DFT results

amorphous SiO<sub>2</sub> surface with an OH density of 4.1 nm⁻², reaction [C2H3O2]* + Ru(cymene)(chd) → [C2H3O2]Ru(cymene)* + chd (Ru(cymene)(chd) = (1,3-cyclohexadiene)(p-cymene)ruthenium) at a full inhibitor layer of acetic acid (bound by AcOH + OH* → C2H3O2* + H2O; 3.4 per nm²), A = 1.45 nm² per cell | HSE06-D3(BJ)//r2SCAN+rVV10 (remark: not checked against measurements; from a constrained structure, not a true saddle; one patch of a glass that a learned potential made; the products lie above the transition state; the slab has a lower form) | transition-state energy (relative to the separated reactants): 2.34 eV
amorphous InGaZnO<sub>4</sub>, Zn atom (bonded to 5 O; to 4 O without the defect; 2.22 Å from the defect) at interstitial H (charge +1; as a hydroxyl; nearest metals Zn at 2.2 Å, Zn at 2.4 Å, In at 2.5 Å, Ga at 2.7 Å and Ga at 2.8 Å) | HSE06 on r2SCAN geometries (remark: such values missed their lab check; a learned potential made the glass) | quadrupole coupling C_Q of ⁶⁷Zn: -12.2 MHz
(111)-oriented silicon in which every top surface atom carries one H atom, etch step (*Si)SiI3 + HCl(g) → *SiH + SiI3Cl(g) (HCl breaking the last Si-Si back bond), simulation cell of 1.15 nm² | rev-vdW-DF2//r2SCAN+rVV10 (remark: not checked against measurements) | adsorption energy before reaction (negative if bound): -0.24 eV | reaction energy (from the separated reactants to the separated products): -0.26 eV | reaction energy (from the separated reactants to the adsorbed products, before desorption): -0.67 eV | desorption energy of the gaseous product: 0.41 eV
Si<sub>0.5</sub>Ge<sub>0.5</sub>(100)-(2×1), with one H on each dimer atom, etch step (*Si)2(*SiH)GeF + HF(g) → (*Si)(*SiH)GeF2 + *SiH (HF breaking the Ge-Si back bond), initial bond lengths at one Ge site: Ge–F 1.76 Å, Ge–Si 2.40, 2.41, 2.45 Å, cell area 1.22 nm² | ωB97M-V//r2SCAN+rVV10 (remark: not checked against measurements; one random arrangement of the alloy) | adsorption energy before reaction (negative if bound): -0.55 eV | reaction energy (from the separated reactants to the product): -0.12 eV
hydroxyl-covered monoclinic HfO<sub>2</sub>(-111) with OH densities of 2.3 nm⁻² (terminal) and 2.3 nm⁻² (bridging), surface Hf atom (bonded to 6 O and H; 1.9 Å below the adsorbate-free surface's top heavy atom; one of 2 alike) beside reacted B2H6 (rearranged), at a coverage of 0.76/nm² | PBEsol ΔSCF on r2SCAN+rVV10 geometries (remark: its lab check passed, but had no case like this; other products may be lower; less sure for a transition metal in a compound) | core-level Hf 4f7/2 binding-energy shift (relative to the substrate's own line): 0.07 eV
a-Si<sub>3</sub>N<sub>4</sub> with 4.3 NH<sub>2</sub>/nm² and 4.3 NH/nm², reaction N-H* + SiMe2Cl2 → N-SiMe2Cl* + HCl (SiMe2Cl2 = dichlorodimethylsilane), 1.16 nm² surface unit cell, gas-phase pressure of 10 Pa | transition-state theory on ωB97M-V//r2SCAN+rVV10 (remark: r2SCAN+rVV10 missed its lab check on sticking probabilities; its edge-sharing tetrahedra may be unusually reactive; one patch of a glass that a learned potential made; other bonds change too; the adsorbed by-product has given its proton to another atom; the slab has a lower form) | log10 of the reverse rate constant in s⁻¹ (250 °C): -0.2
amorphous TiO<sub>2</sub> surface with an OH density of 4.1 nm⁻², reaction O-[C3H9Si]* + MoO2Cl2 → O-MoOCl2(O[C3H9Si])* at a full inhibitor layer of (dimethylamino)trimethylsilane (bound by SiMe3(NMe2) + H* → SiC3H9* + C2H7N; 3.4 per nm²), A = 1.46 nm² per cell | ωB97M-V//r2SCAN+rVV10 (remark: not checked against measurements; one patch of a glass that a learned potential made) | transition-state energy (relative to the separated reactants): 0.81 eV | activation barrier (from the adsorbed state): 1.30 eV | reaction energy (from the separated reactants to the adsorbed products): -0.52 eV
Mo3Si (space group Pm-3n), randomly placed Si atoms on Mo sites, 12.0 per 100 lattice sites, or 16% of the Mo sites | DFT-PBEsol | shortest distance from Si to the nearest Si: 2.31 Å | shortest distance from Si to the nearest Mo: 2.35 Å | shortest distance from Mo to the nearest Mo: 2.37 Å
bare Ru(0001) surface, reaction HfCl4 → HfCl3* + Cl* (dissociative adsorption), A = 1.01 nm² per surface cell | r2SCAN+rVV10 (remark: not checked against measurements) | adsorption energy before reaction (negative if bound): -2.91 eV | reaction energy (from the separated reactants to the product): -2.90 eV | reaction energy (from the separated reactants to the product, at the best site found): -2.97 eV
VN (vanadium mononitride) (space group P-6m2), bound H–vacancy pair, with the vacancy on the N site,, hydrogen with 6 V and 8 N in its coordination shell | DFT-r2SCAN (remark: rough, from a coarse k-mesh) | relaxation volume: 0.6 Å³
a-SiO<sub>2</sub>/a-InGaZnO<sub>4</sub> stack (model 2), O atom (bonded to 2 Si at 1.62 to 1.64 Å with an angle of 136°; 2.9 Å from the defect's centre; 6.3 Å into the amorphous SiO2 from the interface) at an O vacancy with added NH (charge 0; 6.3 Å into the amorphous SiO2 from the interface) in a stack | DFT-HSE06 (remark: one small model of the interface) | intrinsic-atomic-orbital (IAO) charge of O (ground state): -0.91 e
EtOH adsorbed on AlN(0001), with NH2 on three in four of the top Al atoms and NH3 on the rest, associative (non-dissociative) adsorption at 1.00 nm⁻² | rev-vdW-DF2//r2SCAN+rVV10 (remark: not checked against measurements; the slab has an unscreened polarization field) | adsorption energy (negative if bound): -0.42 eV
dissociation of adsorbed MoO<sub>2</sub>Br<sub>2</sub> into adsorbed MoOBr<sub>2</sub> and O on H-precovered Mo(110) (5.3 H atoms per nm²), in-plane cell area 1.12 nm² | harmonic transition-state theory on RPBE//rev-vdW-DF2 (remark: the barrier may be too high, as the path starts above the reactants' lowest state; may be too fast, as any rise to the separated fragments isn't counted) | log10 of the reaction probability per collision from the gas (300 °C, if the layer doesn't block it): 0.0
electron-impact fragmentation of SiH<sub>2</sub>BrI gas into the cation SiHBrI⁺ and the atomic anion H⁻ | CCSD(T)//ωB97X-D3(BJ) (remark: not checked against measurements) | thermochemical threshold energy at 0 K: 10.50 eV
W (wolfram), substitutional Sb atom | DFT-r2SCAN (remark: the same calculation in PBEsol missed its lab check) | relaxation volume: 3.5 Å³ | slope of the formation energy with tensile biaxial strain in the (110) plane: -83 meV/% | slope of the formation energy with tensile strain under uniaxial stress along [100]: -32 meV/%
Pb<sub>2</sub>ZrTiO<sub>6</sub> (lead zirconate titanate 50/50) (space group R3m), Mo atom occupying a Pb lattice site, substitutional site 3a, coordination number 9 with O ligands, mean bond length at the site 2.77 Å | DFT-HSE06 (remark: a lower state may be missing; the carriers may be the host's own; a charge may not be stable; a further charge may be stable) | lowest stable charge: -4 e
gas-phase DEA channel Ga(OAc) + e⁻ → Ga⁻ + OAc | r2SCAN-D4//ωB97X-D3(BJ) (remark: not checked against measurements; an atom's spin-orbit lowering may be too small) | thermochemical threshold energy at 0 K: 4.00 eV
Ti<sub>2</sub>N (dititanium nitride) (space group P4<sub>2</sub>/mnm), vacancy-assisted Ni migration, Ti-substitutional, in a pair with V_Ti, rich limits at Δμ<sub>i</sub> = 0 or zero vacancy formation energy, whichever is reached first, without other compounds | DFT-r2SCAN (remark: this method missed its lab check; diffusion in real samples may be far faster) | activation energy of diffusion with equilibrium vacancies (Ti-rich): 5.70 eV | activation energy of diffusion with equilibrium vacancies (N-rich): 3.50 eV
NiSi (space group Pnma), randomly placed Ge atoms on Si sites, 3.1 per 100 lattice sites, or 6% of the Si sites | DFT-PBEsol | density of states at the Fermi level: 0.27 states/(eV atom)
acetic acid adsorbed on TiN(111), with a full layer of NH in the places of the next N, coverage 1.08 per nm², intact | RPA@PBEsol//r2SCAN+rVV10 (remark: not checked against measurements; an idealized termination) | adsorption energy (negative if bound): -0.44 eV
surface reaction CH<sub>2</sub>C(N)CHO* + O* ⟶ CH<sub>2</sub>C(N)CO* + OH* on the Cu(111) slab | r2SCAN+rVV10//rev-vdW-DF2 (remark: not checked against measurements) | reaction energy (each species adsorbed separately): 0.37 eV
interstitial O<sub>2</sub> molecule in amorphous In-Ga-Zn oxide (In:Ga:Zn = 3:1:2), charge 0, as a triplet O2 molecule, with O bonded to Zn at 2.45 Å, and O bonded to no metal | DFT-r2SCAN (remark: a learned potential made the glass) | O-O bond length: 1.213 Å | highest harmonic wavenumber of the defect's atoms, with the host held: 1516 cm-1 | mean Bader charge of that O: -0.08 e
adlayer of CHC on the Si-terminated (110) surface of Mo<sub>5</sub>Si<sub>3</sub>, in-plane cell area 1.01 nm² | RPBE//rev-vdW-DF2 (remark: not checked against measurements) | mean formation energy per adsorbate (1.0 per nm², against CH4(g) and H2(g)): 3.44 eV | mean formation energy per adsorbate (3.0 per nm², against CH4(g) and H2(g)): 3.59 eV | mean formation energy per adsorbate (4.0 per nm², against CH4(g) and H2(g)): 3.70 eV
TeF<sub>2</sub>⁻ + O dissociation channel of isolated TeOF<sub>2</sub>⁻ | ωB97M-V//ωB97X-D3(BJ) (remark: not checked against measurements) | dissociation energy at 0 K: 4.04 eV